First-principles data

CsLi2BiBr6 (No. 148) by LDA => calculated direct band gap 3.300 eV
Cu2HgPbS2Te2 (No. 42) by PET-MAD-S 1.6 (machine-learned potential) => average volume per atom 26.5 Å³/atom
TiHf3 (No. 123) by PBEsol => in-plane ρ_0 × λ (⊥ c) 7.136 10⁻¹⁶ Ω m², ρλ along the c-axis 4.561 10⁻¹⁶ Ω m²
In4N3Sb (R3m) by SCAN => DOS near E_F (about ±0.2 eV) 0.179 states/eV per atom
Fr2MoCuI6 (No. 225) by PBEsol (remark: not the ground state) => net spin moment 0.30 Bohr magnetons per atom
CuAlGaS3Br (No. 8), +4.5% shear strain between [001] and [010] by r2SCAN => E(ε) − E(0) 3.811 meV/atom, shearing stress 1.254 GPa
Ta2W3V4 (No. 164) by PBEsol => average volume per atom 14.8 Å³/atom
Ni2PdCu3P6 (No. 148) by PET-OMat-S (machine-learned potential) => highest Γ-point phonon frequency of the simulation cell 319.8 1/cm, mixing enthalpy with respect to P-3m1 NiCuP2 and P-3m1 PdCuP2 11.38 meV/atom
BeZn3Se3Te (P3m1) by r2SCAN => E_form -0.72 eV/atom
Ga4CO4 (I-4), +1% uniaxial strain along [110] by HSE06 => calculated direct band gap 3.485 eV
half-Heusler HfPtGe, +2.4% uniaxial strain along [001] by PBEsol => calculated band gap 1.09 eV
Cs2InScS4 (No. 164) by vdW-DF-cx => calculated direct band gap 2.092 eV
VRh (No. 51) by LDA => DOS near E_F (about ±0.2 eV) 1.344 states/eV per atom, ⟨v_F⟩ 2.892 10⁵ m/s
CaIn3 (No. 225) by MS-B86bl (remark: doubtful) => DOS near E_F (about ±0.2 eV) 0.562 states/eV per atom, ⟨v_F⟩ 9.025 10⁵ m/s
VTaCN (P31m) by PET-OMat-S (machine-learned potential) => VRH shear modulus G 146.9 GPa, E_VRH 374.0 GPa, elastic stiffness coefficient c11 444.2 GPa, elastic stiffness coefficient c12 205.3 GPa, elastic stiffness coefficient c13 142.0 GPa, elastic stiffness coefficient c33 613.9 GPa
NaScO2 (No. 194) by vdW-DF-cx => calculated direct band gap 4.503 eV
Cu4TiSe4 (No. 121) by PBEsol => average volume per atom 19.1 Å³/atom
MgPd2Sn (Fm-3m) by LDA => DOS near E_F (about ±0.2 eV) 0.343 states/eV per atom, ⟨v_F⟩ 9.902 10⁵ m/s
In3Ga5N8 (No. 156) by PET-OMat-S (machine-learned potential) => min. optical phonon freq. at Γ (imag. as negative) 44.05 1/cm, κ_l,avg (300 K) 50.89 W/(m·K), in-plane (⊥ c) lattice thermal conductivity at 300 K 62.14 W/(m·K), c-axis κ_lat at 300 K 28.40 W/(m·K), orientation-averaged phonon thermal conductivity at 300 K for isotopically pure material 54.71 W/(m·K)
LaY3TeSe3At4 (No. 8) by PET-MAD-S 1.6+D3(BJ) (machine-learned potential) => E_form -1.79 eV/atom
Zn2Ga2O5 (R3m) by LDA => directionally averaged hole effective mass (harmonic mean) 1.208 m0
Ti2AlC (R-3m), -0.5% biaxial strain in the (11-20) plane by PET-OMat-S (machine-learned potential) => min. optical phonon freq. at Γ (imag. as negative) 180.1 1/cm
BeZnSe2 (P-4m2) by r2SCAN => average volume per atom 19.9 Å³/atom
CuIn2SbSe2 (No. 119) by PET-OMat-S+D3(BJ) (machine-learned potential) (remark: without LO-TO splitting) => ω_max(Γ) 198 1/cm